DFT results

trigonal InCuY2O5 in #156 by r²SCAN+rVV10 => V/N 13.6 Å^3/atom